Simulation summary

We ran r2SCAN on tetragonal TiNi<sub>5</sub>Al<sub>4</sub> [#123] and found that its stiffness coefficient c<sub>11</sub> is 203 GPa, its stiffness coefficient c<sub>12</sub> is 157 GPa, its stiffness coefficient c<sub>13</sub> is 159 GPa, its stiffness coefficient c<sub>33</sub> is 217 GPa, its stiffness coefficient c<sub>44</sub> is 118 GPa and its stiffness coefficient c<sub>66</sub> is 119 GPa.